With r2SCAN+rVV10, we obtain for Sn6As2Te3S (space group C2/m) an unscreened plasma frequency of 4.11 eV, an rms band velocity at the Fermi level of 6.37 ×10⁵ m/s, a ρ·λ of 20.2 ×10⁻¹⁶ Ω m², a ħω_p,min of 3.69 eV, an ω_p,max of 4.34 eV and a best-axis ρλ of 18.1 ×10⁻¹⁶ Ω m². Calculations on GaZn4Ag (space group #12) with DFT (r2SCAN) yield an unscreened plasma frequency of 7.92 eV, an rms band velocity at the Fermi level of 12.0 ×10⁵ m/s, a ρ·λ of 10.1 ×10⁻¹⁶ Ω m², a ħω_p,min of 7.71 eV, an ω_p,max of 8.29 eV and a best-axis ρλ of 9.70 ×10⁻¹⁶ Ω m². Calculations on AgPdSb6 (space group #12) with r2SCAN+rVV10 yield an unscreened plasma frequency of 3.39 eV, an rms band velocity at the Fermi level of 5.23 ×10⁵ m/s, a ρ·λ of 23.9 ×10⁻¹⁶ Ω m², a ħω_p,min of 3.19 eV, an ω_p,max of 3.65 eV and a best-axis ρλ of 20.7 ×10⁻¹⁶ Ω m². With r2SCAN+U, we obtain for Sr2CoTiO6 (space group P4/mmm) an unscreened plasma frequency of 2.21 eV, an rms band velocity at the Fermi level of 5.49 ×10⁵ m/s, a ρ·λ of 55.7 ×10⁻¹⁶ Ω m², a ħω_p,min of 2.19 eV, an ω_p,max of 2.22 eV and a best-axis ρλ of 53.8 ×10⁻¹⁶ Ω m². Calculations on Al2AuPd6 (space group #12) with DFT (r2SCAN) yield an unscreened plasma frequency of 5.23 eV, an rms band velocity at the Fermi level of 7.03 ×10⁵ m/s, a ρ·λ of 13.2 ×10⁻¹⁶ Ω m², a ħω_p,min of 4.36 eV, an ω_p,max of 6.09 eV and a best-axis ρλ of 10.2 ×10⁻¹⁶ Ω m². With DFT (r2SCAN), we obtain for Ga6In5 (space group #12) an unscreened plasma frequency of 6.56 eV, an rms band velocity at the Fermi level of 9.67 ×10⁵ m/s, a ρ·λ of 11.9 ×10⁻¹⁶ Ω m², a ħω_p,min of 6.01 eV, an ω_p,max of 7.49 eV and a best-axis ρλ of 9.74 ×10⁻¹⁶ Ω m². Calculations on PdLa2Sb2 (space group #186) with r2SCAN+rVV10 yield an unscreened plasma frequency of 0.84 eV, an rms band velocity at the Fermi level of 2.64 ×10⁵ m/s, a ρ·λ of 218 ×10⁻¹⁶ Ω m², a ħω_p,min of 0.51 eV, an ω_p,max of 0.97 eV and a best-axis ρλ of 173 ×10⁻¹⁶ Ω m². With DFT (r2SCAN), we obtain for Dy11Ni4In9 (space group Cmmm) an unscreened plasma frequency of 2.59 eV, an rms band velocity at the Fermi level of 3.49 ×10⁵ m/s, a ρ·λ of 28.3 ×10⁻¹⁶ Ω m², a ħω_p,min of 1.70 eV, an ω_p,max of 3.68 eV and a best-axis ρλ of 15.0 ×10⁻¹⁶ Ω m². Calculations on Ir3RhLa2P4 (space group #115) with DFT (r2SCAN) yield an unscreened plasma frequency of 3.28 eV, an rms band velocity at the Fermi level of 3.80 ×10⁵ m/s, a ρ·λ of 18.9 ×10⁻¹⁶ Ω m², a ħω_p,min of 2.21 eV, an ω_p,max of 3.70 eV and a best-axis ρλ of 15.0 ×10⁻¹⁶ Ω m². With DFT (r2SCAN), we obtain for InPt8Fe2 (space group #12) an unscreened plasma frequency of 3.41 eV, an rms band velocity at the Fermi level of 3.23 ×10⁵ m/s, a ρ·λ of 16.9 ×10⁻¹⁶ Ω m², a ħω_p,min of 3.11 eV, an ω_p,max of 3.61 eV and a best-axis ρλ of 14.6 ×10⁻¹⁶ Ω m². With DFT (r2SCAN), we obtain for OsBiCaO6 (space group #163) an unscreened plasma frequency of 1.34 eV, an rms band velocity at the Fermi level of 1.56 ×10⁵ m/s, a ρ·λ of 47.5 ×10⁻¹⁶ Ω m², a ħω_p,min of 0.73 eV, an ω_p,max of 1.56 eV and a best-axis ρλ of 36.9 ×10⁻¹⁶ Ω m². With DFT (r2SCAN), we obtain for CuPd2Mg8 (space group #12) an unscreened plasma frequency of 6.21 eV, an rms band velocity at the Fermi level of 9.04 ×10⁵ m/s, a ρ·λ of 12.1 ×10⁻¹⁶ Ω m², a ħω_p,min of 5.49 eV, an ω_p,max of 6.55 eV and a best-axis ρλ of 11.0 ×10⁻¹⁶ Ω m². Calculations on Zn5Ag5La2 (space group #47) with DFT (r2SCAN) yield an unscreened plasma frequency of 4.34 eV, an rms band velocity at the Fermi level of 5.25 ×10⁵ m/s, a ρ·λ of 14.7 ×10⁻¹⁶ Ω m², a ħω_p,min of 3.35 eV, an ω_p,max of 5.78 eV and a best-axis ρλ of 8.77 ×10⁻¹⁶ Ω m². Calculations on Ba4Al3Sn (space group Pmm2) with DFT (r2SCAN) yield an unscreened plasma frequency of 1.71 eV, an rms band velocity at the Fermi level of 2.86 ×10⁵ m/s, a ρ·λ of 52.8 ×10⁻¹⁶ Ω m², a ħω_p,min of 0.79 eV, an ω_p,max of 2.13 eV and a best-axis ρλ of 36.1 ×10⁻¹⁶ Ω m². With DFT (r2SCAN), we obtain for In3AuZr12 (space group #123) an unscreened plasma frequency of 3.14 eV, an rms band velocity at the Fermi level of 3.05 ×10⁵ m/s, a ρ·λ of 16.1 ×10⁻¹⁶ Ω m², a ħω_p,min of 2.90 eV, an ω_p,max of 3.26 eV and a best-axis ρλ of 14.8 ×10⁻¹⁶ Ω m². Calculations on L11 AgSbTe2 with r2SCAN+rVV10 yield an unscreened plasma frequency of 2.78 eV, an rms band velocity at the Fermi level of 5.63 ×10⁵ m/s, a ρ·λ of 38.1 ×10⁻¹⁶ Ω m², a ħω_p,min of 2.78 eV, an ω_p,max of 2.79 eV and a best-axis ρλ of 38.0 ×10⁻¹⁶ Ω m². Calculations on SnIn2ZnBa (space group #44) with DFT (r2SCAN) yield an unscreened plasma frequency of 3.76 eV, an rms band velocity at the Fermi level of 7.58 ×10⁵ m/s, a ρ·λ of 28.6 ×10⁻¹⁶ Ω m², a ħω_p,min of 2.34 eV, an ω_p,max of 4.54 eV and a best-axis ρλ of 20.5 ×10⁻¹⁶ Ω m². Calculations on Zn4MnHf (space group #216) with DFT (r2SCAN) yield an unscreened plasma frequency of 2.24 eV, an rms band velocity at the Fermi level of 2.84 ×10⁵ m/s and a ρ·λ of 30.7 ×10⁻¹⁶ Ω m². With DFT (r2SCAN), we obtain for SmPtSi (space group I41md) an unscreened plasma frequency of 3.89 eV, an rms band velocity at the Fermi level of 4.43 ×10⁵ m/s, a ρ·λ of 15.3 ×10⁻¹⁶ Ω m², a ħω_p,min of 3.62 eV, an ω_p,max of 4.01 eV and a best-axis ρλ of 13.8 ×10⁻¹⁶ Ω m². Calculations on In2CoTeO8 (space group #65) with r2SCAN+U yield an unscreened plasma frequency of 1.51 eV, an rms band velocity at the Fermi level of 2.27 ×10⁵ m/s, a ρ·λ of 54.5 ×10⁻¹⁶ Ω m², a ħω_p,min of 1.05 eV, an ω_p,max of 2.01 eV and a best-axis ρλ of 39.1 ×10⁻¹⁶ Ω m². Calculations on AuPtHf (space group #123) with DFT (r2SCAN) yield an unscreened plasma frequency of 4.31 eV, an rms band velocity at the Fermi level of 6.13 ×10⁵ m/s, a ρ·λ of 16.7 ×10⁻¹⁶ Ω m², a ħω_p,min of 3.40 eV, an ω_p,max of 4.70 eV and a best-axis ρλ of 14.1 ×10⁻¹⁶ Ω m². Calculations on Ga5Pt4La2 (space group #69) with DFT (r2SCAN) yield an unscreened plasma frequency of 3.75 eV, an rms band velocity at the Fermi level of 5.72 ×10⁵ m/s, a ρ·λ of 21.4 ×10⁻¹⁶ Ω m², a ħω_p,min of 2.39 eV, an ω_p,max of 4.33 eV and a best-axis ρλ of 16.9 ×10⁻¹⁶ Ω m². With DFT (r2SCAN), we obtain for CuCaSr2Ba (space group #123) an unscreened plasma frequency of 2.60 eV, an rms band velocity at the Fermi level of 3.61 ×10⁵ m/s, a ρ·λ of 29.8 ×10⁻¹⁶ Ω m², a ħω_p,min of 2.49 eV, an ω_p,max of 2.81 eV and a best-axis ρλ of 27.1 ×10⁻¹⁶ Ω m². With DFT (r2SCAN), we obtain for B2 IrAl (space group Pm-3m) an unscreened plasma frequency of 4.38 eV, an rms band velocity at the Fermi level of 7.38 ×10⁵ m/s and a ρ·λ of 24.0 ×10⁻¹⁶ Ω m². With DFT (r2SCAN), we obtain for MoNiAs2 (space group P63/mmc) an unscreened plasma frequency of 3.34 eV, an rms band velocity at the Fermi level of 4.46 ×10⁵ m/s, a ρ·λ of 20.2 ×10⁻¹⁶ Ω m², a ħω_p,min of 3.27 eV, an ω_p,max of 3.49 eV and a best-axis ρλ of 19.5 ×10⁻¹⁶ Ω m². Calculations on Pt5NiV2 (space group #55) with DFT (r2SCAN) yield an unscreened plasma frequency of 3.45 eV, an rms band velocity at the Fermi level of 2.66 ×10⁵ m/s, a ρ·λ of 13.1 ×10⁻¹⁶ Ω m², a ħω_p,min of 3.25 eV, an ω_p,max of 3.63 eV and a best-axis ρλ of 12.1 ×10⁻¹⁶ Ω m². Calculations on ZrMg5 (space group #123) with DFT (r2SCAN) yield an unscreened plasma frequency of 4.76 eV, an rms band velocity at the Fermi level of 6.78 ×10⁵ m/s, a ρ·λ of 15.5 ×10⁻¹⁶ Ω m², a ħω_p,min of 3.65 eV, an ω_p,max of 5.22 eV and a best-axis ρλ of 13.2 ×10⁻¹⁶ Ω m². With DFT (r2SCAN), we obtain for Pd2La3Ge4 (space group #12) an unscreened plasma frequency of 2.55 eV, an rms band velocity at the Fermi level of 3.36 ×10⁵ m/s, a ρ·λ of 28.5 ×10⁻¹⁶ Ω m², a ħω_p,min of 1.93 eV, an ω_p,max of 2.87 eV and a best-axis ρλ of 23.0 ×10⁻¹⁶ Ω m². With DFT (r2SCAN), we obtain for Al3Ga2PtSc3 (space group #189) an unscreened plasma frequency of 2.40 eV, an rms band velocity at the Fermi level of 4.01 ×10⁵ m/s, a ρ·λ of 36.2 ×10⁻¹⁶ Ω m², a ħω_p,min of 2.08 eV, an ω_p,max of 2.93 eV and a best-axis ρλ of 23.6 ×10⁻¹⁶ Ω m². With DFT (r2SCAN), we obtain for Al8Y3La (space group #160) an unscreened plasma frequency of 3.05 eV, an rms band velocity at the Fermi level of 3.24 ×10⁵ m/s, a ρ·λ of 20.9 ×10⁻¹⁶ Ω m², a ħω_p,min of 2.89 eV, an ω_p,max of 3.13 eV and a best-axis ρλ of 19.8 ×10⁻¹⁶ Ω m². Calculations on RuCo3V2 (space group #65) with DFT (r2SCAN) yield an unscreened plasma frequency of 4.02 eV, an rms band velocity at the Fermi level of 3.16 ×10⁵ m/s, a ρ·λ of 10.7 ×10⁻¹⁶ Ω m², a ħω_p,min of 3.20 eV, an ω_p,max of 5.30 eV and a best-axis ρλ of 6.33 ×10⁻¹⁶ Ω m². With DFT (r2SCAN), we obtain for Ta2NbMo (space group F-43m) an unscreened plasma frequency of 8.36 eV, an rms band velocity at the Fermi level of 6.73 ×10⁵ m/s and a ρ·λ of 5.01 ×10⁻¹⁶ Ω m².